DFT results

crystal; symmetry; case; method; result
Bi5Ti3Rb; P6/mmm, #191; (0001) face; r²SCAN+rVV10; workfunction 2.69 eV
MgKPO4; P63, #173; -; PBEsol; "largest e33 over all crystal orientations 0.63 C m⁻²; largest d33 over all crystal orientations 11.9 pC/N; g33,max 169.1 mV m/N; max. piezoelectric shear coefficient d_shear 11.1 pC/N; hydrostatic piezoelectric charge coefficient 8.2 pC/N; maximum electromechanical coupling coefficient k_t² 9.6 %"